DFT results

Q: What does r2SCAN give for Lu₃InC (space group Pm3̄m, No. 221)?
A: The total magnetic moment per atom is 0.0 μB/atom.

Q: What does r2SCAN give for Cr2ZnGe (space group P21/m)?
A: The total magnetic moment per atom is 0.0 μB/atom.

Q: What does r2SCAN give for MnFeSn (space group Pnma, No. 62)?
A: The total magnetic moment per atom is 2.1 μB/atom.

Q: What does r2SCAN+rVV10 give for Be₄P₂Te (space group P4₂/nmc, No. 137)?
A: The total magnetic moment per atom is 0.0 μB/atom.

Task: estimate the r2SCAN result for CaY2O4 (space group I-42d).
Answer: total magnetic moment per atom 0.0 μB/atom

Q: What does r2SCAN give for Sc₂Ti₂O₇ (space group C2/m, No. 12)?
A: The total magnetic moment per atom is 0.0 μB/atom.

Task: estimate the r2SCAN+U result for ScGaTiO5 (space group P21/c).
Answer: total magnetic moment per atom 0.0 μB/atom

Q: What does r2SCAN give for TiCu₂ (space group I4/mmm, No. 139)?
A: The total magnetic moment per atom is 0.0 μB/atom.

Task: estimate the r2SCAN result for K₃OsNb₂O₆(BO₃)₂ (space group Pmm2, No. 25).
Answer: total magnetic moment per atom 0.0 μB/atom

Task: estimate the r2SCAN result for GaRuO₄ (space group I4₁md, No. 109).
Answer: total magnetic moment per atom 0.0 μB/atom

Task: estimate the r2SCAN result for Rb₃Al₂(NO₂)F₁₀ (space group Pmm2, No. 25).
Answer: total magnetic moment per atom 0.0 μB/atom

Task: estimate the r2SCAN result for CaSc2Si2 (space group Cmce) (remark: the magnetic order is undecided).
Answer: total magnetic moment per atom 0.1 μB/atom

Task: estimate the r2SCAN result for B2 RuAl (space group Pm-3m).
Answer: total magnetic moment per atom 0.0 μB/atom

Task: estimate the r2SCAN result for CoAlB (space group I4̄m2, No. 119).
Answer: total magnetic moment per atom 0.0 μB/atom

Task: estimate the r2SCAN+rVV10 result for HfRuTaO7 (space group Pna21).
Answer: total magnetic moment per atom 0.0 μB/atom

Task: estimate the r2SCAN+rVV10 result for Sc₂SbTe₃ (space group C2/m, No. 12) (remark: the magnetic order is undecided).
Answer: total magnetic moment per atom 0.0 μB/atom

Q: What does r2SCAN give for Hf₂Co₃Al (space group P6₃/mmc, No. 194) (remark: the magnetic order is undecided)?
A: The total magnetic moment per atom is 0.0 μB/atom.

Task: estimate the r2SCAN+rVV10 result for Cs4HgS2 (space group R-3m).
Answer: total magnetic moment per atom 0.0 μB/atom

Task: estimate the r2SCAN+rVV10 result for B2TeS2 (space group Cmcm).
Answer: total magnetic moment per atom 0.0 μB/atom

Q: What does r2SCAN+rVV10 give for Zn₃SnSe₅ (space group C222, No. 21)?
A: The total magnetic moment per atom is 0.0 μB/atom.

Q: What does r2SCAN give for BaRuF₅ (space group P2₁/c, No. 14) (remark: the magnetic order is undecided)?
A: The total magnetic moment per atom is 0.0 μB/atom.

Q: What does PBEsol give for Li₂NiB₂ (space group P4/mbm, No. 127)?
A: The total magnetic moment per atom is 0.0 μB/atom.

Q: What does r2SCAN give for Li₂BaGa₂Ge₂ (space group R3̄m, No. 166)?
A: The total magnetic moment per atom is 0.0 μB/atom.

Q: What does r2SCAN+U give for Ni₃Fe₂CrO₇F (space group Imma, No. 74)?
A: The total magnetic moment per atom is 0.0 μB/atom.